Calculated properties

compound	symmetry	system	theory	remark	result
pre-reaction complex of the gas-phase ligand exchange Ir(CH₂CHCH₂)(CO)₃ + AlCl₃ → IrCl(CO)₃ + Al(CH₂CHCH₂)Cl₂	-	multiplicity = 1	r2SCAN-D4//ωB97X-D3(BJ)	not checked against measurements	enthalpy at 298 K relative to the separated reactants -87.1 kJ/mol
gas-phase reaction CH3CCC(CH3)O → CH3CCCO + CH3	-	-	PBE0-D3(BJ)	-	reaction enthalpy at 298 K 335.4 kJ/mol; reaction entropy at 298 K and 1 bar 159 J/(mol K)
SiC	F-43m	Sn on Si's site at the intrinsic stacking fault on (111), charge 0	r2SCAN (VASP)	not checked against measurements; no larger than its uncertainty	change in the fault energy per 1% of sites (of the Si sites, estimated for a dilute random solution) 0.1 mJ/m²
electron-impact fragmentation of RuCl₃(OH) gas into the positive ion RuCl₃⁺ and the negative ion OH⁻	-	-	B2GP-PLYP-D3(BJ)//ωB97X-D3(BJ)	not checked against measurements	thermochemical threshold energy at 0 K 10.33 eV
GaP	F-43m	90° Shockley partial, Burgers vector 1/6⟨112⟩, line along ⟨110⟩, glide plane (111), core structure: glide set, with the double-period reconstruction, dipole array with cores 19 Å apart	r2SCAN meta-GGA	not checked against measurements	shortest Ga-P bond (at the P core) 2.29 Å; longest Ga-P bond (at the P core) 2.49 Å; P-P bond length (at the P core) 2.25 Å
monoclinic ZrO₂(1̄11), hydroxylated (4.5 bridging OH per nm²)	-	reaction O-H* + Hf(NMe2)4 → O-Hf(NMe2)3* + HNMe2 (Hf(NMe2)4 = tetrakis(dimethylamido)hafnium) at a full inhibitor layer of acetylacetone (enol) (bound by Hacac + OH* → C5H7O2* + H2O; 3.0 per nm²), A = 1.33 nm², P = 10 Pa	transition-state theory on r2SCAN+rVV10	not checked against measurements; a higher saddle may lie on the way; an unconfirmed saddle; the separated products may be too high; with estimated vibrations	log10 of the net rate per site in s⁻¹, ignoring competing reactions (150 °C) -33.1; log10 of the net rate per site in s⁻¹, ignoring competing reactions (250 °C) -28.2; log10 of the net rate per site in s⁻¹, ignoring competing reactions (350 °C) -24.8
gas-phase dissociative electron attachment e⁻ + Ta(NtBu)(NEtMe) → Ta(NEtMe)⁻ + NtBu	-	-	B2GP-PLYP-D3(BJ)//ωB97X-D3(BJ)	not checked against measurements	thermochemical threshold energy at 0 K 6.22 eV
hexagonal silicon nitride (Si₃N₄)	P6₃/m	cleavage along a (101̄0) plane decorated with H interstitials, β-Si₃N₄ structure, H areal density 9.06 nm⁻² (2 per primitive 2D cell), charge-neutral cell, cleaved at an interlayer spacing of 1.24 Å, both surfaces Si-terminated	r2SCAN meta-GGA	-	traction (at a rigid opening of 2.2 Å) 1.41 GPa
the reaction AlHI* → AlI* + H* on Al/Ir-terminated IrAl(110)	-	-	optB88-vdW//rev-vdW-DF2	the same calculation in rev-vdW-DF2 missed its lab check; a bond is so stretched that an adsorbate may be little more than its pieces	activation barrier from the adsorbed reactant 0.14 eV
pristine (100) facet of Cu	-	ordered monolayer of the alkyne C20H38 (R-C≡CH → RCC* + ½ H2, R = octadecyl), 5.26 molecules/nm², 2 per cell	optB88-vdW on rev-vdW-DF2 geometries	this kind of calculation missed its lab check; such changes were mostly too negative; noisy by about 0.05 eV	change in work function on coating -1.93 eV
alpha-quartz silica	-	phosphorus substitutional on silicon complexed with a carbon substitutional on oxygen, charge +1, spin 1, about C1 symmetry, nucleus: O with 1 P at 1.53 Å and 1 Si at 1.68 Å, 2.65 Å from the atom with the most spin	PBEsol on HSE06 geometries	-	isotropic ¹⁷O hyperfine coupling a -1.21 MHz; axial ¹⁷O hyperfine coupling b (A∥ = a + 2b) -2.93 MHz; quadrupole coupling eQVzz/h of ¹⁷O -6.68 MHz; net spin on the atom (in its Voronoi cell) 0.044 electrons
zincblende gallium arsenide	F4̄3m	carbon substitutional on gallium, neutral charge state with 1 unpaired electron	PBEsol (partly with r2SCAN force constants) + T-matrix and Boltzmann transport	the same calculation in r2SCAN missed its lab check; leaves out scattering by the defect's spin or reorientation; the change in the bonds probably reaches beyond the atoms calculated; from a small supercell, whose images affect the defect strongly	threshold defect concentration (lowering the lattice thermal conductivity at 300 K by 10%) 2.4e+19 cm⁻³; threshold defect concentration (lowering the lattice thermal conductivity at 300 K by 50%) 3.7e+20 cm⁻³
(0001)-oriented wurtzite Al₀.₆₇Sc₀.₃₃N between short-circuited titanium-terminated TiN(111) electrodes	-	8 cation planes thick, ordered alloy with zigzag chains of the rarer cation, at -2% biaxial strain, rock-salt TiN strained to fit the film, abrupt single-domain model, planes counted from the interface that the polarization points away from	r2SCAN+rVV10	not checked against measurements; the electrode is strained by up to 7.5%	density of states at the Fermi level in cation plane 1 0.076 per eV per cation; density of states at the Fermi level in cation plane 2 0.0072 per eV per cation; density of states at the Fermi level in cation plane 3 0.00089 per eV per cation; density of states at the Fermi level in cation plane 4 9.6e-05 per eV per cation; density of states at the Fermi level in cation plane 5 0.00015 per eV per cation; density of states at the Fermi level in cation plane 6 0.00065 per eV per cation
tetragonal (P42/nmc) ZrO2 with Lu on 12.5% of the cation sites and compensating vacancies on 3.12% of the O sites	-	stress-free, one quasi-random Zr28Lu4O62 cell	HSE06 on r2SCAN+rVV10 geometries	not checked against measurements	highest filled level relative to the polar Pca21 phase's (aligned at the anions) -0.03 eV; lowest empty level relative to the polar Pca21 phase's (aligned at the anions) 0.33 eV
Si2N2O	Cmc21	Fe on Si's site, in its lowest form at each charge	HSE06 hybrid DFT	not checked against measurements	relaxation volume (charge -2, Fermi level at the valence band top) 15.4 Å³; relaxation volume (charge -2, Fermi level at the conduction band bottom) -3.2 Å³
wurtzite aluminum nitride	-	tungsten diffusing interstitially, path: the lowest for long-range travel within one plane, charge +2	HSE06 hybrid DFT	not checked against measurements	migration barrier 2.12 eV; migration volume (positive if pressure raises the barrier) 6.8 Å³
pristine molybdenum (110) substrate	-	N atom (bonded to N, and to 3 Mo of the surface) of intact adsorbed N2O, 0.89 nm⁻² coverage	r2SCAN on r2SCAN+rVV10 geometries	at best metastable, as a reacted form is lower	Bader charge of N (ground state) -0.80 e; Bader charge of N (with the core hole, counting its charge) -0.87 e; adsorbate's gain of Bader electrons with the core hole (which overstates the charge transfer) 0.90
H-elimination step cyclo[C(CHCH)CCHCHCH]* → cyclo[C(CCH)CCHCHCH]* + H* on an Ir(211) slab	-	-	rev-vdW-DF2	this method missed its lab check	activation barrier from the adsorbed reactant 0.65 eV
a-InGaZnO₄ model prepared by cooling at 3 K/ps	-	Zn atom (bonded to 4 O; 3.66 Å from the defect) at interstitial H (charge -1; as H on metal; nearest metals Zn at 1.7 Å, In at 2.0 Å, Ga at 2.4 Å, Zn at 3.0 Å and Ga at 3.1 Å)	r2SCAN meta-GGA	such values missed their lab check; a learned potential made the glass; usually not the lowest form at this charge	quadrupole coupling C_Q of ⁶⁷Zn 27.1 MHz; field-gradient asymmetry η 0.45
NiCl₂(ads) → NiCl(ads) + Cl(ads) on Ni-terminated δ-Ni₂Si(100) (axes b < a < c)	-	-	harmonic transition-state theory on RPBE//rev-vdW-DF2	-	log10 of the forward rate constant in s⁻¹ (200 °C) 10.4; log10 of the forward rate constant in s⁻¹ (300 °C) 10.8; log10 of the forward rate constant in s⁻¹ (400 °C) 11.1; log10 of the backward rate constant in s⁻¹ (300 °C, per site at unit coverages) 9.9; log10 of the reaction probability per collision from the gas (300 °C) 0.0
Cl⁻ formation from gaseous HfCl₂(OH)₂ by electron-induced ion-pair dissociation, leaving HfCl(OH)₂⁺	-	-	PBE0-D3(BJ)//ωB97X-D3(BJ)	not checked against measurements	thermochemical threshold energy at 0 K 8.62 eV
single Rh atom on freestanding 1T-PtSe₂ monolayer with two Se vacancies at nearest sites on opposite faces	-	-	r2SCAN+rVV10	this method missed its lab check	energy relative to the free atom (at the transition state for passing through) -3.71 eV; energy relative to bulk Rh (at the transition state for passing through) 2.08 eV; energy relative to an adatom on the pristine sheet (at the transition state for passing through) -0.77 eV
wurtzite beryllium oxide	P6₃mc	interstitial phosphorus	HSE06 hybrid DFT	the guest may have taken a host atom's site; this charge state isn't settled	distance from the P atom to its nearest neighbour, O (charge +3) 1.61 Å; distance from the P atom to its nearest neighbour, Be (charge -3) 1.91 Å
cubic calcium fluoride (CaF₂)	Fm3̄m	fluorite structure, uniaxial tension along [111], all other stress components relaxed	r2SCAN meta-GGA	past the first instability in r2SCAN	strain energy (at 12.5% tensile strain) 41.7 meV/atom; strain energy (at 15% tensile strain) 54.7 meV/atom; strain energy (at 17.5% tensile strain) 67.6 meV/atom; strain energy (at 20% tensile strain) 80.1 meV/atom
silicon-I	-	scandium on a lattice site, spin magnetic moments of 1 and 0 μB in charge states 0 and -1, respectively	HSE06 hybrid DFT	such values missed their lab check	effective phonon energy (charge 0, along the 0/-1 configuration coordinate) 11 meV; relaxation energy (charge -1, from the geometry of charge 0) 0.21 eV; Huang Rhys factor (charge -1, from the geometry of charge 0) 15; effective phonon energy (charge -1, along the 0/-1 configuration coordinate) 14 meV; emission width at 0 K (electron capture at charge 0) 0.08 eV
an isolated pair of neutral Y and Lu atoms	-	lowest electronic state found, relative to the separate atoms	scalar-relativistic r2SCAN	not checked against measurements	interaction energy (0.35 Å apart) 9372.5 eV; interaction energy (0.4 Å apart) 6413.3 eV; interaction energy (0.45 Å apart) 4520.5 eV; interaction energy (0.5 Å apart) 3226.8 eV; interaction energy (0.6 Å apart) 1680.3 eV; interaction energy (0.7 Å apart) 945.4 eV
a-Mo₅Si₃	-	melt-quench model	DFT (PBEsol)	a learned potential made the glass	density of states at the Fermi level 0.65 states/(eV atom); energy above the I4/mcm crystal 0.319 eV/atom
isolated neutral K–Ga atom pair	-	lowest-energy state found, with respect to the isolated atoms	scalar-relativistic ωB97M-V	not checked against measurements	interaction energy (0.5 Å apart) 1124.9 eV; interaction energy (0.6 Å apart) 601.7 eV; interaction energy (0.7 Å apart) 349.1 eV; interaction energy (0.8 Å apart) 218.3 eV; interaction energy (0.9 Å apart) 143.5 eV; interaction energy (1 Å apart) 96.39 eV
the reaction SiH2Cl2* → SiHCl2* + H* on Ni/Si-terminated NiSi(111) precovered with 1.9 acac per nm²	-	1.54 nm² cell, acac: acetylacetonate	rev-vdW-DF2	-	Si-H distance in the transition state (breaking bond) 2.10 Å; magnitude of the transition state's imaginary frequency (rigid slab) 270 cm-1; net Bader charge on the adsorbate in the transition state -0.25 e; zero-point correction to the forward barrier -0.03 eV
zincblende zinc selenide	-	tin substitutional on zinc	r2SCAN with HSE06 band edges	the host's gap may be too narrow	transition level above valence band (+2/+1) 1.09 eV; transition level below conduction band (+2/+1) 1.33 eV; transition level above valence band (+1/0) 1.50 eV; transition level below conduction band (+1/0) 0.92 eV
gaseous isopropoxodimethylgallium (GaMe2(OiPr))	-	C atom (bonded to 3 H and Ga; one of 2 alike), isolated molecule	r2SCAN on r2SCAN+rVV10 geometries	-	Bader charge of C (ground state) -0.43 e; Bader charge of C (with the core hole, counting its charge) -1.22 e; range of the initial-state C 1s shifts over the like atoms (highest less lowest) 0.14 eV
Hf(NMe2)4 adsorbed on bare monoclinic HfO2(-111)	-	adsorbed as the whole molecule, 0.76 per square nanometre	r2SCAN+rVV10	-	shortest bond from adsorbate Hf to surface O 2.17 Å; shortest bond from adsorbate N to surface Hf 2.28 Å; largest change in Hf-N bond length on adsorption 0.244 Å; largest change in C-N bond length on adsorption 0.031 Å; largest change in C-H bond length on adsorption -0.016 Å